Calculated properties

r2SCAN+rVV10 predicts that AsF5 (R32) has a total magnetic moment per atom of 0.0 Bohr magnetons per atom. r2SCAN+rVV10 predicts that Mo5Si6O27 (P-1) has a total magnetic moment per atom of 0.0 Bohr magnetons per atom. r2SCAN+rVV10 gives orthorhombic V2NbLaSe5 (#63) a total magnetic moment per atom of 0.0 Bohr magnetons per atom. PBEsol predicts that Lu3GaC (Pm-3m) has a total magnetic moment per atom of 0.0 Bohr magnetons per atom. r2SCAN gives TiSiB (Pmmm) a total magnetic moment per atom of 0.0 Bohr magnetons per atom. r2SCAN gives monoclinic IrAu2O3 (#12) a total magnetic moment per atom of 0.0 Bohr magnetons per atom. r2SCAN gives tetragonal Mn2CaGeN4 (#121) (remark: the magnetic order is undecided) a total magnetic moment per atom of 0.0 Bohr magnetons per atom. r2SCAN predicts that orthorhombic Sc2Ge5 (#63) has a total magnetic moment per atom of 0.0 Bohr magnetons per atom. HSE06 predicts that rhombohedral IrNi3O6 (#146) has a total magnetic moment per atom of 0.3 Bohr magnetons per atom. r2SCAN+rVV10 predicts that triclinic Al3NTe3 (#2) has a total magnetic moment per atom of 0.0 Bohr magnetons per atom. r2SCAN predicts that tetragonal BiAuW5 (#99) has a total magnetic moment per atom of 0.0 Bohr magnetons per atom. r2SCAN+rVV10 predicts that monoclinic RuZrF8 (#10) (remark: the magnetic order is undecided) has a total magnetic moment per atom of 0.2 Bohr magnetons per atom.